| Formula | Symmetry | System | Functional | Remark | Result |
|---|---|---|---|---|---|
| TlCr3Se5 | P-1 | Mn substituting for Cr (site 3 of 4), 1 in 12 | HSE06 | - | substitution energy 0.57 eV |
| NiHf₄Ge₄ | #12 | (1 1 0)-oriented surface, 10.4 Å film | HSE06 | doubtful: it includes the strain energy of another functional's geometry | specific surface energy 2.21 J m⁻² |
| BiScTe3 | R3m | sheet, 1 layer | r2SCAN+D3(BJ) | - | cleavage energy 0.36 J m⁻² |
| Nb₇Ti | #139 | (1 0 0)-oriented surface, 6.9 Å film | HSEsol | - | E_vac − E_F 4.86 eV |
| ScBN₂ | #12 | (0 0 1)-oriented surface, 14.6 Å film | rev-vdW-DF2 | - | E_vac − E_F 4.56 eV |
| pyrite-type GeN₂ | #205 | Ge-site Bi, 1 in 8 | HSE06 | doubtful: it includes the strain energy of another functional's geometry | substitution energy 5.68 eV |
| CuKTe | #194 | - | HSE06 | - | formation energy per atom -0.76 eV atom⁻¹ |
| ZnNi₄Sc₅ | #123 | (1 1 0)-oriented surface, 4.5 Å film | HSE06 | - | DOS near E_F (about ±0.2 eV) 0.607 states/eV per atom |
| OsRuP4 | P2/m | Mn substituting for Ru, 1 in 8 | GGA-PBEsol | - | substitution energy 0.69 eV |
| indium disilicate | #227 | - | DD-r2SCANH | - | calculated largest energy gap near the Fermi level 4.957 eV; calculated highest occupied to lowest unoccupied eigenvalue gap 4.957 eV |
| TlNaO₂ | #141 | Na-site Zn, 1 in 8 | PET-MAD-S 1.6 (machine-learned potential) | - | substitution energy 0.48 eV |
| RuHfSi | #62 | (1 0 0)-oriented surface, 12.7 Å film | r2SCAN+D3(BJ)-ATM | - | DOS near E_F (about ±0.2 eV) 0.604 states/eV per atom |
| dicalcium aluminate | #46 | Ca-site Zr, 1 in 8 | BEEF-vdW | - | net magnetic moment of the simulation cell (spin only) 1.999 μB; largest single-site spin moment (m_max) 0.963 μB |
| Ni₃Pt₂Fe₃ | #47 | neutral Ni vacancy (next to 4 Fe, 4 Ni and 4 Pt), 32-atom cell | r²SCAN | - | DOS near E_F (about ±0.4 eV) 0.595 states/eV per atom; spin polarization near the Fermi level -51.88 %; largest single-site spin moment (m_max) 3.324 μB |
| double perovskite Sr2AlTaO6 | Fm-3m | Ga substituting for Al, 1 in 4 | r²SCAN | - | substitution energy 3.31 eV |
| Rh₄TiLa₂Si₃ | #21 | Si-site Zn (4-fold site), 1 in 9 | GGA-PBEsol | - | substitution energy 1.42 eV |
| GaZnPdSr | #160 | neutral Pd vacancy, 32-atom cell, from the pure elements | vdW-DF2 | doubtful: it includes the strain energy of another functional's geometry | E_f 1.09 eV |
| Sn₂In₃PdCa₃ | #189 | - | HSE06 | - | DOS near E_F (about ±0.2 eV) 0.228 states/eV per atom |
| PdPt₄Ti₅ | #123 | neutral Ti vacancy (site 2 of 3), 40-atom cell, from the pure elements | SevenNet-l3i5 (machine-learned potential) | - | E_f 1.87 eV |
| CoTi₃Si₂ | #58 | - | GGA-PBEsol | - | formation energy per atom -0.76 eV atom⁻¹ |
| AlNi₄Fe | #12 | (1 0 0)-oriented surface, 15.2 Å film | HSE06 | doubtful: it includes the strain energy of another functional's geometry | specific surface energy 1.89 J m⁻² |
| BaInAlTe4 | P4/nbm | (101) surface, 8.1 Å film | HSE06 | - | avg. NN distance r_NN 2.727 Å; film thickness t from the outermost nuclear positions 7.444 Å; minimum atomic pair distance r_min 2.458 Å |
| PtCo₅Mn₆ | #71 | - | vdW-DF-cx | - | DOS near E_F (about ±0.4 eV) 0.795 states/eV per atom; spin polarization near the Fermi level 69.87 %; largest single-site spin moment (m_max) 2.932 μB |
| Pb₃SSeTe | #12 | (1 0 0)-oriented surface, 13.0 Å film | HSE06 | - | specific surface energy 0.22 J m⁻² |
| Pt2PdCu3 | P4/mmm | - | EAM (force field) | - | isotropic shear modulus μ (Hill approximation) 50.21 GPa; modulus of elasticity (Hill average) 137.2 GPa; C11 257.5 GPa; C12 112.9 GPa; C13 154.2 GPa; C33 191.6 GPa |
| Rh3S8 | R-3 | Se substituting for S (4-fold site), 1 in 24 | HSE06 | doubtful: it includes the strain energy of another functional's geometry | substitution energy 0.10 eV |
| ordered Zn₁.₅Cd₀.₅TaN₃ | #5 | - | PET-OMAD-S (machine-learned potential) | - | bulk modulus 96 GPa |
| In₃Pt₂Ca₃ | #189 | (101̄0)-oriented surface, 12.7 Å film | HSEsol | doubtful | DOS near E_F (about ±0.2 eV) 0.438 states/eV per atom |
| PbRhZrLi | #216 | (1 1 0)-oriented surface, 6.9 Å film | r²SCAN | - | specific surface energy 1.44 J m⁻² |
| Bi₂Rh₂Y | #59 | neutral Bi interstitial, 30-atom cell | MS1 | - | DOS near E_F (about ±0.4 eV) 0.525 states/eV per atom |
| B₆C | #166 | B-site Zn (next to 1 C), 1 in 48 | PET-OMat-S (machine-learned potential) | - | substitution energy 3.04 eV |
| MoTiBa₂O₆ | #139 | O-site N, 1 in 18 | GGA-PBEsol | - | DOS near E_F (about ±0.4 eV) 0.300 states/eV per atom |